{"formula": "CdHgGeO4", "sg": "Cmcm", "xc": "r2SCAN shifted to the HSE06 gap", "n_a(589 nm)": 2.04, "n_b(589 nm)": 2.13, "n (E ∥ c, λ = 589 nm)": 2.22}
{"formula": "C16H4N4Cl4", "sg": "P-1", "xc": "r2SCAN+rVV10 shifted to the HSE06 gap", "RI at 589 nm (48° from the c axis)": 1.64, "index of refraction at 589 nm along a principal axis tilted 36° from a": 2.08, "589 nm refractive index along an indicatrix axis inclined at 33° to b": 4.44}
{"formula": "CrAl2S4", "sg": "P-1", "xc": "r2SCAN shifted to the HSE06 gap", "589 nm refractive index along an indicatrix axis inclined at 31° to b": 2.48, "index of refraction at 589 nm along a principal axis tilted 42° from a": 2.57, "RI at 589 nm (39° from the c axis)": 2.70}
{"formula": "C11H7Br2N5O6", "sg": "P-1", "xc": "r2SCAN+rVV10 shifted to the HSE06 gap", "RI at 589 nm (24° from the c axis)": 1.55, "589 nm refractive index along an indicatrix axis inclined at 34° to b": 2.06, "index of refraction at 589 nm along a principal axis tilted 30° from a": 2.21}
{"formula": "Cu3In2P4O16", "sg": "P21/c", "xc": "r2SCAN shifted to the HSE06 gap", "RI at 589 nm (47° from the c axis)": 1.70, "n_b(589 nm)": 1.77, "index of refraction at 589 nm along a principal axis tilted 30° from a": 1.77}
{"formula": "NdCsS2", "sg": "P63/mmc", "xc": "r2SCAN+rVV10 shifted to the HSE06 gap", "ordinary refractive index at 589 nm": 2.32, "n (E ∥ c, λ = 589 nm)": 2.23}
{"formula": "BeZnSi2As4", "sg": "I-4", "xc": "r2SCAN shifted to the HSE06 gap", "ordinary refractive index at 589 nm": 3.53, "n (E ∥ c, λ = 589 nm)": 3.57}
{"formula": "Pu2TlI6", "sg": "P-31m", "xc": "r2SCAN+rVV10 shifted to the HSE06 gap", "ordinary refractive index at 589 nm": 2.27, "n (E ∥ c, λ = 589 nm)": 2.34}
{"formula": "MnLi2Cl6", "sg": "P21/c", "xc": "r2SCAN+U shifted to the HSE06 gap", "n_b(589 nm)": 2.34, "RI at 589 nm (10° from the c axis)": 2.36, "refractive index at 589 nm nearly parallel to a*": 2.43}
{"formula": "SrLiRb2Br5", "sg": "Cmc21", "xc": "r2SCAN+rVV10 shifted to the HSE06 gap", "n_a(589 nm)": 1.72, "n_b(589 nm)": 1.72, "n (E ∥ c, λ = 589 nm)": 1.71}
{"formula": "SrHgZn2F8", "sg": "I-4", "xc": "r2SCAN shifted to the HSE06 gap", "ordinary refractive index at 589 nm": 1.57, "n (E ∥ c, λ = 589 nm)": 1.56}
{"formula": "VO2", "sg": "P-1", "xc": "r2SCAN+U shifted to the HSE06 gap", "589 nm refractive index along an indicatrix axis inclined at 31° to b": 2.41, "index of refraction at 589 nm along a principal axis tilted 24° from a": 2.48, "RI at 589 nm (36° from the c axis)": 2.67}
{"formula": "VCrS4", "sg": "C2", "xc": "r2SCAN+rVV10 shifted to the HSE06 gap", "index of refraction at 589 nm along a principal axis tilted 37° from a": 3.09, "RI at 589 nm (27° from the c axis)": 3.57, "n_b(589 nm)": 3.90}
{"formula": "Pu2PaNa3N6", "sg": "C2/m", "xc": "r2SCAN shifted to the HSE06 gap", "n_b(589 nm)": 1.00, "index of refraction at 589 nm along a principal axis tilted 37° from a": 2.28, "RI at 589 nm (48° from the c axis)": 4.76}
{"formula": "BaMn3P4O14", "sg": "P21/c", "xc": "r2SCAN+U shifted to the HSE06 gap", "n_b(589 nm)": 1.68, "index of refraction at 589 nm along a principal axis tilted 36° from a": 1.68, "RI at 589 nm (14° from the c axis)": 1.69}
{"formula": "Mn2CdPbF8", "sg": "Cmmm", "xc": "r2SCAN+U shifted to the HSE06 gap", "n_a(589 nm)": 1.61, "n_b(589 nm)": 1.61, "n (E ∥ c, λ = 589 nm)": 1.64}
{"formula": "CuCs2Br5", "sg": "I4mm", "xc": "r2SCAN+rVV10 shifted to the HSE06 gap", "ordinary refractive index at 589 nm": 1.02, "n (E ∥ c, λ = 589 nm)": 0.72}
{"formula": "Tc2AgNaO8", "sg": "P-3m1", "xc": "r2SCAN shifted to the HSE06 gap", "ordinary refractive index at 589 nm": 2.17, "n (E ∥ c, λ = 589 nm)": 2.10}
{"formula": "Bi2Fr3Cl9", "sg": "P-3m1", "xc": "r2SCAN+rVV10 shifted to the HSE06 gap", "ordinary refractive index at 589 nm": 1.99, "n (E ∥ c, λ = 589 nm)": 2.00}
{"formula": "GaCuBaF6", "sg": "C2", "xc": "r2SCAN shifted to the HSE06 gap", "index of refraction at 589 nm along a principal axis tilted 25° from a": 1.50, "RI at 589 nm (22° from the c axis)": 1.53, "n_b(589 nm)": 1.53}
{"formula": "C6H4N2O7U", "sg": "P212121", "xc": "r2SCAN+rVV10 shifted to the HSE06 gap", "n_a(589 nm)": 1.66, "n_b(589 nm)": 1.86, "n (E ∥ c, λ = 589 nm)": 1.92}
{"formula": "AgKTe", "sg": "P63/mmc", "xc": "r2SCAN+rVV10 shifted to the HSE06 gap", "ordinary refractive index at 589 nm": 3.25, "n (E ∥ c, λ = 589 nm)": 2.26}
{"formula": "wadeite-type TiK2Si3O9", "xc": "r2SCAN shifted to the HSE06 gap", "ordinary refractive index at 589 nm": 1.70, "n (E ∥ c, λ = 589 nm)": 1.75}
{"formula": "BiPb2NaBr8", "sg": "P2/m", "xc": "r2SCAN shifted to the HSE06 gap + spin-orbit coupling", "n_b(589 nm)": 2.44, "index of refraction at 589 nm along a principal axis tilted 36° from a": 2.48, "RI at 589 nm (37° from the c axis)": 2.53}